Formula	Space group	Case	Functional	Remark	Result
ScInSe2 (scandium indium selenide)	R-3m	(0001) slab	r2SCAN meta-GGA	-	surface energy γ 0.09 J/m2
TlTmTe2 (thallium thulium telluride)	R-3m	carriers: electrons	PBEsol, with the gap widened to HSE06's	4f levels left out	electronic dielectric constant with a scissor shift to the HSE06 band gap 9.2; static permittivity εs (HSE06-corrected band gap) 23.4